DFT results

rhodium platinum boride RhPt₂B (space group No. 59), (100) surface plane, 4.2 Å film by SevenNet-l3i5 (machine-learned potential) -> E_surf 1.99 J/m2
copper indium iron selenide Cu₂InFeSe₄ (space group No. 121), (100) surface plane, 11.3 Å film by DFT-PBEsol -> E_surf 0.64 J/m2
Cd₃Hg₂SeTe₄(112̄0) surface (space group No. 160), 4.5 Å film by PBEsol+D3(BJ) (remark: doubtful: it includes the strain energy of another functional's geometry) -> E_surf 0.43 J/m2
potassium rhodium telluride KRhTe₂ (space group No. 160), (112̄0) surface plane, 10.2 Å film by DFT-HSE06 (remark: doubtful: it includes the strain energy of another functional's geometry) -> E_surf 0.52 J/m2
YGa₃Al₂ intermetallic (space group No. 164), (101̄0) surface plane, 11.7 Å film by MS0 (remark: doubtful: it includes the strain energy of another functional's geometry) -> E_surf 1.20 J/m2
Ba2MgSeO6 (space group Fm-3m), (110) surface, 8.4 Å film by DFT-PBEsol -> E_surf 1.14 J/m2
Ni₆SnTeSe(100) surface (space group No. 107), 5.6 Å film by MACE-MPA-0 (machine-learned potential) (remark: doubtful: the cells may differ in a second way, such as a distortion that only some of them made, so their differences needn't come from the stated change) -> E_surf 1.00 J/m2
CaCoNi2Ga4 (space group R-3m), (11-20) surface, 4.0 Å film by DFT-r2SCAN -> E_surf 1.31 J/m2
IrSn₂ intermetallic (space group No. 225), (311) surface plane, 9.6 Å film by DFT-r2SCAN -> E_surf 1.22 J/m2
WRhPt (space group I4mm), (100) surface, 5.5 Å film by SevenNet-l3i5 (machine-learned potential) -> E_surf 2.38 J/m2
strontium zinc oxide(100) surface (space group No. 62), 5.8 Å film by DFT (LDA) (remark: doubtful: it includes the strain energy of another functional's geometry) -> E_surf 1.37 J/m2
PtNi₃ intermetallic (space group No. 139), (100) surface plane, 3.6 Å film by EAM (force field) -> E_surf 2.38 J/m2
Be₆NiZn intermetallic (space group No. 166), (112̄0) surface plane, 9.2 Å film by HSE12 (remark: doubtful: it includes the strain energy of another functional's geometry) -> E_surf 1.86 J/m2
LaCoGeN(100) surface (space group No. 129), 9.6 Å film by r2SCAN+rVV10 -> E_surf 1.85 J/m2
PtSeTe(010) surface (space group No. 12), 6.0 Å film by DFT-r2SCAN (remark: doubtful: it includes the strain energy of another functional's geometry) -> E_surf 0.80 J/m2
Ag₅F₄Br(100) surface (space group No. 87), 3.9 Å film by PET-MAD-S 1.6 (machine-learned potential) -> E_surf 0.44 J/m2
tin platinum oxide SnPtO₄ (space group No. 65), (010) surface plane, 6.6 Å film by MS0 (remark: doubtful: it includes the strain energy of another functional's geometry) -> E_surf 1.12 J/m2
Mn₂Ga₅ intermetallic (space group No. 127), (100) surface plane, 13.0 Å film by SevenNet-0 (machine-learned potential) -> E_surf 0.90 J/m2
Al₃PAs₂(110) surface (space group No. 36), 11.9 Å film by HSE12 (remark: doubtful: it includes the strain energy of another functional's geometry) -> E_surf 0.82 J/m2
Cu6Zn (space group R-3), (11-20) surface, 10.1 Å film by BEEF-vdW (remark: doubtful: it includes the strain energy of another functional's geometry) -> E_surf 1.43 J/m2
AgInS2 (space group Pmn21), (100) surface, 8.2 Å film by PET-OMat-S (machine-learned potential) -> E_surf 0.23 J/m2
RhPt₃ intermetallic (space group No. 166), (101̄0) surface plane, 7.9 Å film by DFT-HSE06 (remark: doubtful: it includes the strain energy of another functional's geometry) -> E_surf 2.00 J/m2
potassium palladium sulfide K₂PdS₂ (space group No. 55), (100) surface plane, 10.2 Å film by DFT-PBEsol -> E_surf 0.55 J/m2
Rh₄Ni₅ intermetallic (space group No. 139), (100) surface plane, 7.7 Å film by DFT-HSE06 (remark: doubtful: it includes the strain energy of another functional's geometry) -> E_surf 1.91 J/m2